Simulation summary

At the r²SCAN+rVV10 level, Sn5GeSe6 in C2/m shows a NN Ge–Se separation of 2.86 Å and a NN Sn–Se separation of 2.93 Å.